Calculated properties

We ran HSE06, on the structure from r²SCANh, of the electrons alone, at long wavelengths on GeO₈Zr₃ (space group I-42m) and found that its refractive index n (HSE06) is 2.118 and its birefringence at the HSE06 level is 0.073.
When K3Cu(CN)4 (space group R3c) is calculated with HSE06, on the structure from r²SCAN+rVV10, of the electrons alone, at long wavelengths, the refractive index n (HSE06) is 1.566 and the birefringence at the HSE06 level is 0.009. In experiments on K3Cu(CN)4 (R3c), the refractive index is 1.5215 (at 589 nm, 298 K).
We ran HSE06, on the structure from r²SCAN+rVV10, of the electrons alone, at long wavelengths on Bi₂O₅Ti (space group Cmc2₁) and found that its refractive index n (HSE06) is 2.219 and its birefringence at the HSE06 level is 0.019.
When cristobalite-type boron orthophosphate (space group I-4) is calculated with HSE06, on the structure from r²SCAN0, of the electrons alone, at long wavelengths, the refractive index n (HSE06) is 1.571 and the birefringence at the HSE06 level is 0.006. When it is measured, the refractive index is 1.597 (high-cristobalite type, at 589 nm, mean index) and the size of the birefringence is 0.0052 (at 1014 nm).
We ran HSE06, on the structure from r²SCAN+U, of the electrons alone, at long wavelengths on Ni₄O₈Sr (space group R-3m) and found that its refractive index n (HSE06) is 2.414 and its birefringence at the HSE06 level is 1.042.
When CuTaO3 (space group R-3c) is calculated with HSE06, on the structure from r²SCANh, of the electrons alone, at long wavelengths, the refractive index n (HSE06) is 2.450 and the birefringence at the HSE06 level is 0.020.
When sulvanite-type Cu3TaSe4 (space group P-43m) is calculated with HSE06, on the structure from r²SCAN+rVV10, of the electrons alone, at long wavelengths, the refractive index n (HSE06) is 2.479 and the birefringence at the HSE06 level is 0.000.